Q: What does r2SCAN+U give for NiO$_6$RbS$_2$ (space group R$\bar{3}$, #148)?
A: The computed whole band gap of the insulating spin is 3.21 eV.

Task: estimate the DFT (r2SCAN) result for Sr4Cu3Ag (space group Pmm2).
Answer: elastic constant (C44) 20.2 GPa, elastic constant (C55) 19.7 GPa and elastic constant (C66) 16.4 GPa